Formula; System; Method; Remark; Harmonic wavenumber of the guest with the glass held still (7th highest mode) [cm-1]; Harmonic wavenumber of the guest with the glass held still (8th highest mode) [cm-1]
amorphous phase of GeSe₂; one CO2 molecule, at the transition state in the bottleneck of one simulation cell, centered 1.75 Å from the nearest atom of the unperturbed glass, shortest contact C···Se 2.99 Å; r²SCAN+rVV10; "a learned potential made the glass; counted from a lower form of the glass"; 130; 120